* S substituting for Mo at the coincidence interface of tetragonal MoSi2(110) with O-terminated α-quartz SiO2(0001), one solute atom per 1.59 nm², matched at 9:7 surface cells, rotated by 19°, SiO2 strained by 4.4% and 4%: DFT-r2SCAN (remark: not checked against measurements; an idealized interface, with no sites tried inside the SiO2; the partner has distorted; the conductor would break within itself first; the fracture surfaces are metastable; the bare oxygen-rich face may have a lower form) free-surface segregation energy from a substitutional site in bulk MoSi2 (negative if bound) (solute on the MoSi2 fracture surface) -7.65 eV